- orthorhombic CuAu$_{4}$Al [Cmmm, no. 65]: DFT-r2SCAN interband ε2 (0.5 eV) 69, interband ε2 (0.75 eV) 43, interband ε2 (1 eV) 22, interband ε2 (1.25 eV) 13, interband ε2 (1.5 eV) 11, interband ε2 (2 eV) 5.6
- CrRu3 [P63/mmc]: DFT-r2SCAN interband ε2 (3 eV) 36, interband ε2 (5 eV) 8.6
- tetragonal Pd$_{2}$CuGa [P4/mmm, no. 123]: DFT-r2SCAN interband ε2 (0.5 eV) 50, interband ε2 (0.75 eV) 74, interband ε2 (1 eV) 65, interband ε2 (1.25 eV) 38, interband ε2 (1.5 eV) 25, interband ε2 (2 eV) 19
- cubic SrNiGe [P2$_{1}$3, no. 198]: DFT-r2SCAN interband ε2 (0.5 eV) 31, interband ε2 (0.75 eV) 38, interband ε2 (1 eV) 33, interband ε2 (1.25 eV) 20, interband ε2 (1.5 eV) 20, interband ε2 (2 eV) 19
- FeCo2Al3 [P4/mmm]: DFT-r2SCAN interband ε2 (3 eV) 10, interband ε2 (5 eV) 10
- hexagonal SrAg$_{3}$Au$_{2}$ [P6/mmm, no. 191]: DFT-r2SCAN interband ε2 (3 eV) 2.9, interband ε2 (5 eV) 4.3
- orthorhombic VFeIrPt [Pmmm, no. 47]: DFT-r2SCAN interband ε2 (0.5 eV) 40, interband ε2 (0.75 eV) 36, interband ε2 (1 eV) 34, interband ε2 (1.25 eV) 30, interband ε2 (1.5 eV) 36, interband ε2 (2 eV) 46
- orthorhombic Ti$_{4}$FeN$_{2}$ [Cmcm, no. 63]: DFT-r2SCAN interband ε2 (0.5 eV) 41, interband ε2 (0.75 eV) 37, interband ε2 (1 eV) 30, interband ε2 (1.25 eV) 26, interband ε2 (1.5 eV) 25, interband ε2 (2 eV) 23